## Zn5Al4 [I4/mmm]
DFT-r2SCAN results
elastic constant C11: 129 GPa
elastic constant C12: 93.1 GPa
elastic constant C13: 51.9 GPa
elastic constant C33: 165 GPa
elastic constant C44: 18.4 GPa
elastic constant C66: 61.6 GPa

## GaNbO4 [Pnc2]
DFT-r2SCAN results
elastic constant C44: 56.3 GPa
elastic constant C55: 52.3 GPa
elastic constant C66: 98.8 GPa

## KNaAl₂O(AsO₄)₂ [No. 62]
DFT-r2SCAN results
elastic constant C11: 166 GPa
elastic constant C12: 58.9 GPa
elastic constant C13: 30.8 GPa
elastic constant C22: 207 GPa
elastic constant C23: 27.3 GPa
elastic constant C33: 87.0 GPa

## Sc₂CBi [No. 194]
DFT-r2SCAN results
elastic constant C11: 192 GPa
elastic constant C12: 68.5 GPa
elastic constant C13: 46.6 GPa
elastic constant C33: 170 GPa
elastic constant C44: 42.6 GPa

## TbNiGa [Pnma]
DFT-r2SCAN results
elastic constant C44: 38.6 GPa
elastic constant C55: 11.3 GPa
elastic constant C66: 28.1 GPa

## Ca₂SnRuO₆ [No. 14]
DFT-r2SCAN results
elastic constant C46: 1.3 GPa

## LaYCo₂ [No. 26]
DFT-r2SCAN results
elastic constant C44: 22.8 GPa
elastic constant C55: 24.6 GPa
elastic constant C66: 29.5 GPa

## Zr₂Bi [No. 139]
DFT-r2SCAN results
remark: elastically unstable
elastic constant C11: 130 GPa
elastic constant C12: 93.0 GPa
elastic constant C13: 82.8 GPa
elastic constant C33: 163 GPa
elastic constant C44: -1.1 GPa
elastic constant C66: 81.2 GPa

## Ca₃Al₂Ge₃ [No. 62]
DFT-r2SCAN results
elastic constant C11: 94.6 GPa
elastic constant C12: 30.3 GPa
elastic constant C13: 23.5 GPa
elastic constant C22: 127 GPa
elastic constant C23: 34.4 GPa
elastic constant C33: 104 GPa

## HfTiRh₂ [No. 123]
DFT-r2SCAN results
elastic constant C11: 301 GPa
elastic constant C12: 126 GPa
elastic constant C13: 159 GPa
elastic constant C33: 299 GPa
elastic constant C44: 40.0 GPa
elastic constant C66: 45.4 GPa

## La₂AgSi [No. 38]
DFT-r2SCAN results
elastic constant C44: 16.2 GPa
elastic constant C55: 24.1 GPa
elastic constant C66: 35.8 GPa

## Cs₂SiF₆ [No. 225]
DFT-r2SCAN results
elastic constant C11: 29.0 GPa
elastic constant C12: 15.3 GPa
elastic constant C44: 7.3 GPa